Simulation summary

α-quartz silicon dioxide, (Al(Si)–Mg(Si)) defect complex, charge -1, atom: Al with 4 O at 1.69 to 1.88 Å, part of the defect by PBEsol ΔSCF on r²SCAN geometries (remark: such values missed their lab check, which had only other elements) => ΔEB(Al 2p) relative to Al_Si (q = -1) 0.90 eV
(10-14) surface of NiCl2, reaction Ni* + 2 Cl* + PMe3(g) → Ni vacancy + NiCl2(PMe3)(g) at a top Ni atom (originally bonded to 5 Cl), 1.44 nm² cell by RPBE//r²SCAN+rVV10 (remark: not checked against measurements; a structure isn't fully relaxed; another spin state is close in energy) => overall reaction energy per atom removed 0.01 eV
clean Si(100) (p(2×2), buckled dimers), recoil ejection of Si from the surface, kick 50° from the outward normal at a random open azimuth to the Si atom, which has 3 Si-Si bonds to the surface and is outermost, 1.18 nm² cell at 0 K by r²SCAN molecular dynamics (remark: not checked against measurements) => estimated outward kinetic energy of the ejected Si atom after a recoil of 14.27 eV 0.04 eV
acetylacetone (enol) adsorbed on hydroxylated rutile SnO2(110), with 4.7 terminal OH and 4.7 bridging OH per nm², coverage 0.78 per nm², intact by ωB97M-V//r²SCAN+rVV10 (remark: not checked against measurements; depends on the slab's thickness) => binding energy to the surface (negative if bound) -0.79 eV